Simulation summary

r²SCAN+D4 run on ZrNCl [R-3m] finished: K_0 = 48 GPa
r2SCAN run on orthorhombic KCuZnTe2 [#62] finished: lowest antisite pair formation energy = 0.11 eV
r2SCAN run on tetragonal Ti6In2N [#123] (remark: the magnetic order is undecided) finished: net magnetization = 0.53 μB/atom
r2SCAN run on hexagonal V2GeN [#194] finished: atomic volume = 11.9 Å³ per atom
r²SCAN+rVV10 run on hexagonal EuZnGe(0001) slab [#194] finished: electron work function = 2.15 eV
r²SCAN+rVV10 run on tetragonal BaMg2Ga2N4 [#83] finished: mass per unit volume = 5.31 g/cm³, decomposition energy ΔE_d (compound minus competing phases) = -27 meV per atom, atomization energy per atom = 4.31 eV/atom
r2SCAN run on shandite Co3Sn2S2 finished: K_0 = 113 GPa
r²SCAN+rVV10 run on monoclinic Sc2GeO5 [#15] finished: mass per unit volume = 4.08 g/cm³, decomposition energy ΔE_d (compound minus competing phases) = 57 meV per atom, atomization energy per atom = 6.47 eV/atom
r2SCAN run on monoclinic Ac5Tc2O12 [#12] finished: computed E_g (direct) = 0.14 eV
r2SCAN run on hexagonal Hf3SiC2 [#194] finished: elongation of the crystal's equilibrium form = 1.24, equilibrium morphology flatness = 1, area fraction of the dominant facet family in the Wulff shape = 48.9 %, mean specific surface energy of the Wulff polyhedron = 2.29 J m⁻², formation energy ΔE_f for a 5 nm crystallite = -0.682 eV/atom, sphericity (Wulff construction) = 0.93
r²SCAN+rVV10 run on orthorhombic ScTaB4 [#71] finished: net magnetization = 0.00 μB/atom
PBEsol with ACBN0's U's run on NiSeO4 [Cmcm] finished: mean Hubbard parameter U for the p states of the most electronegative anion (ACBN0) = 6.0 eV
r²SCAN+rVV10 run on tetragonal BaInAlSe4 [#125] finished: effective hole mass m_h* along the direction of smallest mass = 1.01 mₑ, maximum eigenvalue of the hole effective-mass tensor = 1.36 mₑ, depth of the highest opposite-spin valence state below the valence band maximum = 0.00 eV, energy separation between the highest and second-highest valence bands at the VBM k-point = 0.00 eV
r²SCAN+U run on tetragonal Cs2NiO2 [#139] finished: enthalpy of formation = -1.26 eV/atom
HSEsol run on Al32BiSb15P16 [I-4] finished: atomic volume = 24.1 Å³ per atom
r²SCAN+U run on Ni5GeO4(BO3)2 [Pmc21], (120) surface finished: valence band maximum below the vacuum level = 4.77 eV
r2SCAN run on Ba3SrCa2W2O12 [P1] finished: ε_∞ (r2SCAN) = 4.13
a search for surface states (r²SCAN) run on monoclinic RhSbAs [#14] (remark: may differ on a face or cut of like energy; a narrow gap among heavy atoms, without spin-orbit coupling) finished: computed total extent of surface states into the band gap = 0.41 eV
HSE06 run on SrSnN2 [Pna21] finished: net magnetization = 0.00 μB/atom
r2SCAN run on rhombohedral Mg2Ni3P(0001) slab [#166], alternative termination, non-spin-polarized finished: electron work function = 3.37 eV
r2SCAN run on cubic Ca4Hg3Sb(111) slab [#229] finished: surface energy = 0.70 J m⁻²
BEEF-vdW against the same mixture relaxed again run on orthorhombic Fe2CuGe2 [#51], compare: mixture finished: ΔE vs. competing-phase mixture (BEEF-vdW) = 2 meV per atom
r2SCAN run on monoclinic Rb2Ti2O5 [#12] finished: mass per unit volume = 3.85 g/cm³, decomposition energy ΔE_d (compound minus competing phases) = -12 meV per atom, atomization energy per atom = 5.69 eV/atom
r²SCAN+rVV10 run on Cs2Cd3Te4 [Ibam], neutral Te vacancy finished: ΔM_tot per vacancy = 0.00 Bohr magnetons
HSE06 run on rhombohedral Ba4PtO6 [#167] finished: computed E_g (direct) = 3.54 eV, computed energy gap including spin-orbit interaction = 3.41 eV
r2SCAN run on Fe5Co4 [I4/mmm], dilute As solute finished: solution energy of As relative to its pure element = 0.38 eV, solution energy of As referenced to its chemical potential at saturation = 0.65 eV, relaxation volume of the As solute = 2.8 Å^3
LDA run on Sc5As4Te [Immm] finished: atomic volume = 20.1 Å³ per atom
r²SCAN+rVV10 run on cubic Ti3CBi [#221] finished: mass per unit volume = 7.71 g/cm³, decomposition energy ΔE_d (compound minus competing phases) = 149 meV per atom, atomization energy per atom = 5.47 eV/atom, total DOS at the Fermi energy = 0.92 per eV per atom
r2SCAN run on tetragonal Fe11Ru5 [#123] finished: computed energy gap = 0.00 eV
r2SCAN run on orthorhombic MnWN2(001) slab [#57] finished: ΔE_ads of undissociated H2 at the r²SCAN level = -0.44 eV
r2SCAN run on Mg3Te2Se [Cmc21], (100) surface finished: semilocal ionisation potential IP = E_vac − E_V = 6.31 eV, E_vac − E_CBM (semilocal DFT) = 3.20 eV
r2SCAN run on hexagonal Ti3C2Bi [#194] finished: mass per unit volume = 7.48 g/cm³, atomization energy per atom = 6.00 eV/atom, total DOS at the Fermi energy = 0.494 per eV per atom